Computed values

- I1 Mn1 Ni1 P1 (P3m1), at the lattice parameters of MnZnPI: DFT (PBE) magnetic moment 1.04 μB per atom